Computed values

r2SCAN+rVV10 gives Y4Sb2Te (space group I-42d) an electron occupation of the 5s subshell per tellurium atom of 1.6, a centroid of the occupied Te 5s PDOS (E_F = 0) of -12.71 eV, an electron occupation of the 5p subshell per tellurium atom of 4.4 and a centroid of the occupied Te 5p PDOS (E_F = 0) of -4.49 eV.
r2SCAN+rVV10 gives C₁₃H₉CdNO₄ (space group C2/c) an electron occupation of the 2p subshell per carbon atom of 2.7, a band center ε_2p − E_VBM of occupied C states of -4.38 eV, an electron occupation of the 2p subshell per oxygen atom of 4.8 and a band center ε_2p − E_VBM of occupied O states of -2.64 eV.
r2SCAN gives Sr₃NF₃ (space group Pm-3m) an electron occupation of the 2p subshell per nitrogen atom of 4.9, a band center ε_2p − E_VBM of occupied N states of -1.10 eV, an electron occupation of the 2p subshell per fluorine atom of 5.8 and a band center ε_2p − E_VBM of occupied F states of -6.20 eV.
r2SCAN+rVV10 gives TaF₅ (space group Pnma) an electron occupation of the 5d subshell per tantalum atom of 2.0, a band center ε_5d − E_VBM of occupied Ta states of -2.82 eV, an electron occupation of the 2p subshell per fluorine atom of 5.5 and a band center ε_2p − E_VBM of occupied F states of -1.47 eV.
r2SCAN predicts that La₂PdGe₃ (space group Fmmm) has an electron occupation of the 5d subshell per lanthanum atom of 2.0, a centroid of the occupied La 5d PDOS (E_F = 0) of -2.36 eV, an electron occupation of the 4f subshell per lanthanum atom of 0.2, a centroid of the occupied La 4f PDOS (E_F = 0) of -1.87 eV, an electron occupation of the 4d subshell per palladium atom of 9.3 and a centroid of the occupied Pd 4d PDOS (E_F = 0) of -3.52 eV.
r2SCAN+rVV10 predicts that KNa2GdBr6 (space group R3) has an electron occupation of the 3p subshell per potassium atom of 6.0, a band center ε_3p − E_VBM of occupied K states of -11.58 eV, an electron occupation of the 5d subshell per gadolinium atom of 1.7, an electron occupation of the 4f subshell per gadolinium atom of 7.1, a band center ε_4f − E_VBM of occupied Gd states of -3.52 eV and an electron occupation of the 4p subshell per bromine atom of 5.6.
r2SCAN+rVV10 gives C₁₆H₁₂FeN₈ (space group C2/c) an electron occupation of the 1s subshell per hydrogen atom of 0.6 and a band center ε_1s − E_VBM of occupied H states of -6.74 eV.
r2SCAN predicts that Fe₃Ni₁₂Rh (space group P4/mmm) has an electron occupation of the 3d subshell per iron atom of 6.6, a centroid of the occupied Fe 3d PDOS (E_F = 0) of -3.78 eV, an electron occupation of the 3d subshell per nickel atom of 8.8, a centroid of the occupied Ni 3d PDOS (E_F = 0) of -2.48 eV, an electron occupation of the 4d subshell per rhodium atom of 8.4 and a centroid of the occupied Rh 4d PDOS (E_F = 0) of -3.20 eV.